DFT (LDA) predicts that monoclinic Sn4NiIr7 in C2/m, #12 (remark: doubtful: it includes the strain energy of another functional's geometry) has a formation energy of 0.05 eV per atom. GAM gives the (001) surface of Y3Te2Se in I4/mmm (9.1 Å film) an electronic DOS in a window of about ±0.2 eV centered on the Fermi energy of 0.351 states/eV per atom. DFT-r2SCAN predicts that a (100)-oriented surface of tetragonal W5NbTa2 in I4/mmm, #139 (t_film = 11.3 Å) has a mean nearest-neighbour distance of 2.732 Å, a film thickness (nucleus to nucleus) of 9.143 Å and a minimum interatomic distance of 2.672 Å. DFT (LDA) gives a neutral Ni-on-Zn antisite defect in cubic ZnNi4Mg in F-43m, #216 (simulation box of 24 atoms) an electronic DOS in a window of about ±0.4 eV centered on the Fermi energy of 1.057 states/eV per atom. DFT-PBEsol gives Bi incorporated on the Ti sublattice in γ-CuTi-type AgTi (1 of 16 replaced) a ΔE_sub of 0.65 eV. DFT-r2SCAN gives orthorhombic PdRuO4 in Cmmm, #65 a formation energy of -0.88 eV per atom. DFT (LDA) gives Cu4Hg2Sn2Te7I in Cm (far pair) (remark: doubtful: it includes the strain energy of another functional's geometry) a defect–defect interaction energy (negative if attractive) of -0.060 eV. PET-OMAD-S (machine-learned potential) predicts that monoclinic BiSnCuTe3 in P2_1/m, #11 has an average volume per atom of 29.3 Å^3/atom. vdW-DF-cx predicts that the (101) surface of VIr3In2 in P4/mmm (5.6 Å film) has an electronic DOS in a window of about ±0.2 eV centered on the Fermi energy of 0.728 states/eV per atom. sX-LDA gives a (100)-oriented surface of orthorhombic LaCN2F in Cmcm, #63 (t_film = 7.7 Å) a computed minimum direct band gap of 4.183 eV. DFT-r2SCAN gives Cu incorporated on the Ni sublattice (site 2 of 3) in orthorhombic ZnNi4Y2Ge3 in C222, #21 (1 of 12 replaced) a ΔE_sub of 0.36 eV. DFT-PBEsol gives the (110) surface of Mn4Co3Ni in P4/mmm (6.0 Å film) a net magnetization of 1.99 μB per atom. DFT-HSE06 predicts that Mg incorporated on the Ti sublattice (next to 6 Pt, 4 Ti and 2 Zn) in orthorhombic ZnPt2Ti3 in Pmma, #51 (1 of 12 replaced) has a ΔE_sub of 0.76 eV. DFT-r2SCAN predicts that monoclinic Cd2SSe in Pm, #6 has a lattice constant a of 7.352 Å, a unit-cell edge length b of 4.245 Å and a length of lattice vector c of 10.41 Å. DFT-PBEsol predicts that Co incorporated on the Ni sublattice in rhombohedral Al10NiMo in R-3, #148 (1 of 4 replaced) has an electronic DOS in a window of about ±0.4 eV centered on the Fermi energy of 0.495 states/eV per atom. DFT-r2SCAN predicts that a (010)-oriented surface of orthorhombic Ru2GdB2 in Fddd, #70 (t_film = 4.4 Å) has an electronic DOS in a window of about ±0.2 eV centered on the Fermi energy of 0.663 states/eV per atom, a degree of spin polarisation around E_F of -0.74 % and a largest single-site spin moment (m_max) of 6.829 μB. optB88-vdW predicts that orthorhombic Ta2Zr2Mg5 in Immm, #71 (remark: doubtful: it includes the strain energy of another functional's geometry) has a formation energy of 0.10 eV per atom. DFT-PBEsol predicts that the (11-20) surface of FrNbF6 in R-3 (8.1 Å film) has a computed E_g of 5.68 eV. DFT-HSE06 gives Ag incorporated on the Rh sublattice in rhombohedral ZnNi2RhSc4 in R-3m, #166 (1 of 4 replaced) a ΔE_sub of 2.25 eV. SCAN+rVV10 gives Nb substituting for Mg in MgAl2O4 in Cmcm (1 in 10) (remark: doubtful: it includes the strain energy of another functional's geometry) a ΔE_sub of 6.16 eV. DFT-PBEsol gives monoclinic Tl2CSe3 in C2/c, #15 an average volume per atom of 25.5 Å^3/atom. SCAN+rVV10 gives a (10-10)-oriented surface of γ-MnSe (t_film = 10.8 Å) (remark: not the ground state) a conduction band minimum below the vacuum level of 4.02 eV. DFT-r2SCAN predicts that Cl substituting for Te in MgPd5Te in P4/mmm (1 in 4) has an electronic DOS in a window of about ±0.4 eV centered on the Fermi energy of 0.365 states/eV per atom. HSEsol gives a two-dimensional crystal of monoclinic Zr3S3Se2Te in Cm, #8 (1L) a computed minimum direct band gap of 0.736 eV. DFT (LDA) gives a (110)-oriented surface of tetragonal PdKCsH2 in I4mm, #107 (t_film = 9.0 Å) an ionisation energy of 3.21 eV. DFT-PBEsol gives Sb substituting for Te (4-fold site) in Cs2Te3 in Immm (1 in 21) a net spin magnetization integrated over the cell of 1 μB and a largest single-site spin moment (m_max) of 0.309 μB. DFT (LDA) predicts that monoclinic TaCsAsPO8 in Cm, #8 (remark: doubtful) has an average electron effective mass of 1.23 m0. DFT-HSE06 gives Y incorporated on the Rh sublattice in B2 AlRh in Pm-3m, #221 (1 of 16 replaced) an electronic DOS in a window of about ±0.4 eV centered on the Fermi energy of 0.258 states/eV per atom. DFT-HSE06 predicts that Fe incorporated on the Ir sublattice in tetragonal IrV (1 of 16 replaced) (remark: doubtful: the cells may differ in a second way, such as a distortion that only some of them made, so their differences needn't come from the stated change) has an electronic DOS in a window of about ±0.4 eV centered on the Fermi energy of 0.534 states/eV per atom. r2SCAN+SOC predicts that hexagonal Pd4LaB in P6/mmm, #191 has an electronic DOS in a window of about ±0.4 eV centered on the Fermi energy of 0.366 states/eV per atom. r2SCAN+D3(BJ)-ATM+SOC predicts that the (110) surface of Ru3B in Cmcm (5.3 Å film) has a vacuum work function of 4.38 eV. DFT-r2SCAN predicts that Sb incorporated on the Ti sublattice in a sheet of TiHf2Se6 (1 of 4 replaced) has a lattice constant a of 6.479 Å, a thickness between the outermost atoms of 3.152 Å, an average distance from the impurity site to the 6 nearest atoms of 2.751 Å and a change in the in-plane area per atom of 1.610 %.